Simulation summary

Experimentally, TaAl3 (phase not stated) has a work function of 3 eV (1500 K, approximate). The (112) surface plane of D022 TaAl₃ (terminated by TaAl₃ over TaAl₃) was studied in r2SCAN meta-GGA, where its work function Φ equals 4.37 eV.
Within r2SCAN with HSE06 band edges, substitutional Er on the Zr site (Er_Zr) in monoclinic ZrO₂ [P2₁/c, monoclinic] (in the growth limit that most favours this defect) (remark: further charges may be stable) is found to have a formation energy at the VBM for charge state -1 of 2.60 eV.